{"formula": "C1 F6 N5 Y9", "sg": "#8", "xc": "r2SCAN", "density [g/cm^3]": 5.49, "E_hull (compound itself excluded from the hull) [meV per atom]": 8, "atomization energy per atom [eV/atom]": 6.23, "DOS at EF [per eV per atom]": 0.14}
{"formula": "Al4 As2 O11", "sg": "#2", "xc": "r2SCAN", "density [g/cm^3]": 4.29, "E_hull (compound itself excluded from the hull) [meV per atom]": 40, "atomization energy per atom [eV/atom]": 5.49}
{"formula": "Na2 O12 S3 Sn2", "sg": "#199", "xc": "PBEsol", "density [g/cm^3]": 3.51, "E_hull (compound itself excluded from the hull) [meV per atom]": 13}
{"formula": "AlTi3O8", "sg": "C2/m", "xc": "r²SCAN+U", "density [g/cm^3]": 3.70, "E_hull (compound itself excluded from the hull) [meV per atom]": 109, "DOS at EF [per eV per atom]": 0.03}
{"formula": "Ac3 Mg3 Ni2 Zn1", "sg": "#189", "xc": "PBEsol", "density [g/cm^3]": 7.20, "DOS at EF [per eV per atom]": 0.66}
{"formula": "Ta3Mn3N", "sg": "I41md", "xc": "r2SCAN", "density [g/cm^3]": 12.50, "E_hull (compound itself excluded from the hull) [meV per atom]": -24, "atomization energy per atom [eV/atom]": 5.98, "DOS at EF [per eV per atom]": 0.41}
{"formula": "Cu1 In1 P4 Si4", "sg": "#1", "xc": "r2SCAN", "density [g/cm^3]": 3.51, "E_hull (compound itself excluded from the hull) [meV per atom]": 28, "atomization energy per atom [eV/atom]": 4.07}
{"formula": "CoCd3", "sg": "I4/mmm", "xc": "r²SCAN+rVV10", "density [g/cm^3]": 9.20, "E_hull (compound itself excluded from the hull) [meV per atom]": 225, "atomization energy per atom [eV/atom]": 2.02, "DOS at EF [per eV per atom]": 0.34}
{"formula": "Cu4Al3", "sg": "Cmcm", "xc": "r2SCAN", "density [g/cm^3]": 6.28, "E_hull (compound itself excluded from the hull) [meV per atom]": 8, "atomization energy per atom [eV/atom]": 4.00, "DOS at EF [per eV per atom]": 0.21, "measured": "Cu4Al3 (ζ): density 5.6 g/cm³"}
{"formula": "Ni1 P2 Y1", "sg": "#119", "xc": "r2SCAN", "density [g/cm^3]": 5.25, "E_hull (compound itself excluded from the hull) [meV per atom]": 35, "atomization energy per atom [eV/atom]": 5.04, "DOS at EF [per eV per atom]": 0.31}
{"formula": "Co3 Pt1", "sg": "#10", "xc": "r2SCAN", "density [g/cm^3]": 12.79, "E_hull (compound itself excluded from the hull) [meV per atom]": 77, "atomization energy per atom [eV/atom]": 5.00, "DOS at EF [per eV per atom]": 0.73}
{"formula": "Ba2 La1 O3", "sg": "#71", "xc": "r²SCAN+rVV10", "density [g/cm^3]": 6.62, "E_hull (compound itself excluded from the hull) [meV per atom]": 39, "atomization energy per atom [eV/atom]": 5.81, "DOS at EF [per eV per atom]": 0.26}
{"formula": "La2 O1 S1", "sg": "#166", "xc": "r2SCAN", "density [g/cm^3]": 6.42, "E_hull (compound itself excluded from the hull) [meV per atom]": 83, "atomization energy per atom [eV/atom]": 6.10, "DOS at EF [per eV per atom]": 0.27}
{"formula": "Ni4 Pb1 Ta1", "sg": "#216", "xc": "r2SCAN", "density [g/cm^3]": 12.95, "E_hull (compound itself excluded from the hull) [meV per atom]": 265, "atomization energy per atom [eV/atom]": 4.86, "DOS at EF [per eV per atom]": 0.19}
{"formula": "Ag2 Al4 Ti3", "sg": "#139", "xc": "r2SCAN", "density [g/cm^3]": 5.33, "E_hull (compound itself excluded from the hull) [meV per atom]": 29, "atomization energy per atom [eV/atom]": 4.12, "DOS at EF [per eV per atom]": 0.54}
{"formula": "monoclinic Ba₂BiSbO₆", "xc": "r2SCAN", "density [g/cm^3]": 7.40, "E_hull (compound itself excluded from the hull) [meV per atom]": -42, "atomization energy per atom [eV/atom]": 4.81}
{"formula": "Tl2TiF6", "sg": "P-3m1", "xc": "r²SCAN+U+rVV10", "density [g/cm^3]": 6.75, "E_hull (compound itself excluded from the hull) [meV per atom]": -46}
{"formula": "O6 Sn5", "sg": "#14", "xc": "r²SCAN+rVV10", "density [g/cm^3]": 6.05, "E_hull (compound itself excluded from the hull) [meV per atom]": 38, "atomization energy per atom [eV/atom]": 4.69}
{"formula": "Ta3NbS6", "sg": "P6322", "xc": "r²SCAN+rVV10", "density [g/cm^3]": 7.56, "E_hull (compound itself excluded from the hull) [meV per atom]": -24, "atomization energy per atom [eV/atom]": 6.33}
{"formula": "Fe1 In1 Rh2", "sg": "#225", "xc": "r2SCAN", "density [g/cm^3]": 10.46, "E_hull (compound itself excluded from the hull) [meV per atom]": 18, "atomization energy per atom [eV/atom]": 4.84, "DOS at EF [per eV per atom]": 1.02}
{"formula": "Al1 As4 Ga1 Li2 Zn2", "sg": "#121", "xc": "r2SCAN", "density [g/cm^3]": 4.61, "E_hull (compound itself excluded from the hull) [meV per atom]": 39, "atomization energy per atom [eV/atom]": 2.95}
{"formula": "Cu1 Lu1 S2", "sg": "#186", "xc": "r2SCAN", "density [g/cm^3]": 6.46, "atomization energy per atom [eV/atom]": 5.07}
{"formula": "As1 Dy5 S5", "sg": "#12", "xc": "r2SCAN", "density [g/cm^3]": 6.74, "E_hull (compound itself excluded from the hull) [meV per atom]": 1, "DOS at EF [per eV per atom]": 0.25}
{"formula": "Ta3Nb2Te", "sg": "P21/c", "xc": "r2SCAN", "density [g/cm^3]": 10.87, "E_hull (compound itself excluded from the hull) [meV per atom]": 81, "atomization energy per atom [eV/atom]": 6.60, "DOS at EF [per eV per atom]": 0.91}